Calculated properties

Crystal & System & Theory & Remark & Result \\
\hline
gas-phase reaction W(C6H6)2 → W(C6H6) + C6H6 & - & a collision-limit estimate on r2SCAN-D4//PBE0-D3(BJ) & not checked against measurements; a ground state's spin is unsure & upper limit of log10 k∞ (k∞ in s⁻¹) at 200 °C -22.9; upper limit of log10 k∞ (k∞ in s⁻¹) at 300 °C -15.5 \\
gas-phase reaction Zn(Me-amd)2 → Zn(Me-amd) + Me-amd & Me-amd: N,N'-dimethylacetamidinato & a collision-limit estimate on r2SCAN-D4//PBE0-D3(BJ) & not checked against measurements & upper limit of log10 k∞ (k∞ in s⁻¹) at 200 °C -16.6; upper limit of log10 k∞ (k∞ in s⁻¹) at 300 °C -10.0; upper limit of log10 k∞ (k∞ in s⁻¹) at 400 °C -5.4 \\
gas-phase reaction Ge(OAc)2 → Ge(OAc) + OAc & - & a collision-limit estimate on r2SCAN-D4//PBE0-D3(BJ) & not checked against measurements & upper limit of log10 k∞ (k∞ in s⁻¹) at 200 °C -22.1; upper limit of log10 k∞ (k∞ in s⁻¹) at 300 °C -14.9; upper limit of log10 k∞ (k∞ in s⁻¹) at 400 °C -9.8 \\
the gas-phase reaction Ir(C5Me5)(cod) → Ir(C5Me5) + cod & cod: 1,5-cyclooctadiene & a collision-limit estimate on r2SCAN-D4//PBE0-D3(BJ) & not checked against measurements & upper limit of log10 k∞ (k∞ in s⁻¹) at 200 °C -31.6; upper limit of log10 k∞ (k∞ in s⁻¹) at 300 °C -22.4; upper limit of log10 k∞ (k∞ in s⁻¹) at 400 °C -15.9 \\